Simulation summary

When N on O's site next to Ti on Mg's site in MgO (space group Fm-3m) (charge +1, C4v symmetry) is calculated with RPBE at r²SCAN's lattice, the bond length N-Ti (at the defect) is 1.816 Å. When Ti_Ga-N_O in monoclinic gallium(III) oxide (charge state 0, occupying a 3-coordinated O site and a 6-coordinated Ga site, Cs point symmetry) is calculated with r²SCAN, the bond length N-Ti (at the defect) is 1.793 Å and the net spin moment is 0 μB.